Task: estimate the r²SCAN result for Hf2WCr2Mo (C2/m).
Answer: mean distance from the Hf site to its 16 nearest neighbours 3.067 Å